DFT results

crystal & space group & method & result \\
\hline
Nb2CIn MAX phase & - & DFT (PBEsol) & formation energy -0.52 eV/atom \\
Lu1 Rb1 Te2 & No. 166 & DFT (PBEsol) & calculated band gap 1.16 eV \\